Computed values

[SCAN] KHgCl3 [#221]: density of states within about 0.2 eV of the Fermi level = 0.058 states/eV per atom